Ti5Ge3 (space group P63/mcm, no. 193), substitutional Au on the Ti site (AuTi) (15-fold site), substituted fraction x = 1/20
functional: HSE
near-Fermi-level density of states (DOS, window half-width ≈ 0.4 eV): 0.427 states/eV per atom

BaCaZn, slab model of the (110) surface, thickness ~11 Å, Sr replacing the outermost Ba atoms
functional: HISS
computed energy gap: 0.00 eV

Ca6AuSb2, slab model of the (10-10) surface, ≈14-Å-thick layer, indices in the ordered crystal's lattice basis
functional: rev-vdW-DF2
work function φ: 2.94 eV

MoPt2Si3 (space group Pmc21), neutral Pt-on-Si antisite (next to 4 Mo and 2 Pt), 24-atom cell, from the pure elements
functional: LDA
remark: doubtful: it includes the strain energy of another functional's geometry
E_form: 2.49 eV